{"formula": "Hf3ZrSi4S4", "sg": "No. 107", "case": "(100) in-plane biaxial strain of +1.6%", "xc": "DFT (PBE)", "calculated band gap [eV]": 0.00}